Simulation summary

With r²SCAN+D3(BJ), we obtain for CAl4Br6O [R3m] a calculated direct gap E_g,dir of 2.522 eV.